DFT results

ordered Ga0.2Al0.8As0.2Sb0.8 (space group R3m) by PET-MAD-S 1.6 (machine-learned potential) → lowest zone-center optical phonon frequency (negative if imaginary) 37.50 1/cm
ScZrW4 (space group F-43m), biaxial ε∥ = -2.25%, (111) plane by DFT-HSE06 → lowest zone-center optical phonon frequency (negative if imaginary) 138.7 1/cm
Si7C (space group Amm2), on the lattice of Ge7C by GFN1-xTB (tight binding) → lowest zone-center optical phonon frequency (negative if imaginary) -143.0 1/cm
L12 Pd3Sn (space group Pm-3m), +1.5% biaxial strain in the (111) plane by PET-OMAD-S (machine-learned potential) → lowest zone-center optical phonon frequency (negative if imaginary) 101.4 1/cm
Ag2Pd3Zn (space group P4/mmm) by DFT-HSE06 → lowest zone-center optical phonon frequency (negative if imaginary) 79.47 1/cm
Cd4Zn2SSe5 (space group P3m1) by Stillinger-Weber (force field) → lowest zone-center optical phonon frequency (negative if imaginary) 34.79 1/cm
HfTaIn4 (space group P4/mmm), biaxial ε∥ = -2%, (001) plane by DFT-HSE06 → lowest zone-center optical phonon frequency (negative if imaginary) 62.63 1/cm
Al5N2As3 (space group Imm2) by DFT-r2SCAN → lowest zone-center optical phonon frequency (negative if imaginary) 94.54 1/cm
CoPd5 (space group P-62m) by DFT-r2SCAN (remark: doubtful: the run may have ended in a false, metastable or unconverged electronic or spin state) → lowest zone-center optical phonon frequency (negative if imaginary) -185.7 1/cm
ZnTl2SiSe4 (space group I-42m) by DFT-PBEsol → lowest zone-center optical phonon frequency (negative if imaginary) 15.55 1/cm
IrS2 (space group P4_2/mnm) by DFT-PBEsol → lowest zone-center optical phonon frequency (negative if imaginary) -109.5 1/cm
Na2LiAg3C6 (space group R32), +2.25% uniaxial strain along [11-20], other dimensions held by DFT-PBEsol → lowest zone-center optical phonon frequency (negative if imaginary) 35.03 1/cm, ⟨ε∞⟩ 3.766, n_avg (long-wavelength limit, mean over directions) 1.940
MnP-type NiSi (space group Pnma) by MACE-MPA-0 (machine-learned potential) → lowest zone-center optical phonon frequency (negative if imaginary) 144.7 1/cm
InSbSe3 (space group Cmc2_1), ε = +3% along [100], all other strain components zero by rVV10 → lowest zone-center optical phonon frequency (negative if imaginary) 28.66 1/cm
Au3Hg2 (space group I4/mmm) by PET-OMAD-S (machine-learned potential) → lowest zone-center optical phonon frequency (negative if imaginary) 29.35 1/cm
YCuP (space group P-6m2) by SevenNet-0 (machine-learned potential) → lowest zone-center optical phonon frequency (negative if imaginary) 67.00 1/cm
WNi2 (space group Immm), on the lattice of WPt2 by DFT-HSE06 → lowest zone-center optical phonon frequency (negative if imaginary) 79.85 1/cm
CrPt3 (space group Pm-3m), constrained to the CrAu3 lattice by DFT-PBEsol → lowest zone-center optical phonon frequency (negative if imaginary) 85.16 1/cm
BiAuOSe (space group Cmme), constrained to the YAuOSe lattice by DFT-PBEsol → lowest zone-center optical phonon frequency (negative if imaginary) 20.53 1/cm
gamma-TiAl by SevenNet-0 (machine-learned potential) → lowest zone-center optical phonon frequency (negative if imaginary) 210.7 1/cm
Ba4Li3AgAs4 (space group Imm2) by DFT-PBEsol → lowest zone-center optical phonon frequency (negative if imaginary) 64.00 1/cm
Cr2Mn3Al (space group P4/mmm), ε_biax = +3% in the (001) plane, all other strains zero by DFT-HSE06 → lowest zone-center optical phonon frequency (negative if imaginary) 111.1 1/cm
TiPtCu2 (space group I4/mmm) by DFT-PBEsol → lowest zone-center optical phonon frequency (negative if imaginary) 144.8 1/cm, phonon-limited basal-plane resistivity at 300 K 32.56 uOhm cm, phonon-limited resistivity along the c axis at 300 K 78.31 uOhm cm, electron-phonon coupling strength λ 0.704, electronic MFP λe (T = 300 K) 4.617 nm
palladosilicide (Pd2Si) by DFT-PBEsol → lowest zone-center optical phonon frequency (negative if imaginary) 49.03 1/cm
ordered Sc0.75Al0.25N (space group Pm-3m) by DFT-r2SCAN → lowest zone-center optical phonon frequency (negative if imaginary) -132.8 1/cm
CuIn4Sb4S (space group R3m), constrained to the CdIn4Sb4S lattice by DFT-r2SCAN → lowest zone-center optical phonon frequency (negative if imaginary) -112.8 1/cm
ordered Hf0.5Ti0.5SeTe (space group P3m1) by HSE06+D3(BJ) → lowest zone-center optical phonon frequency (negative if imaginary) 32.74 1/cm
Mg2PbSiPAs3 (space group P1) by PET-OMAD-S (machine-learned potential) → lowest zone-center optical phonon frequency (negative if imaginary) 52.80 1/cm
ordered Hg0.5Cd0.5Se0.75Te0.25 (space group Pm) by DFT-PBEsol → lowest zone-center optical phonon frequency (negative if imaginary) 20.69 1/cm
W4Nb3 (space group I4/mmm) by DFT-PBEsol → lowest zone-center optical phonon frequency (negative if imaginary) 68.19 1/cm
BaMg2AuZn (space group I4mm) by PET-MAD-S 1.6 (machine-learned potential) → lowest zone-center optical phonon frequency (negative if imaginary) 71.90 1/cm
NaAuZn2Sn (space group I4mm) by DFT-r2SCAN → lowest zone-center optical phonon frequency (negative if imaginary) 64.54 1/cm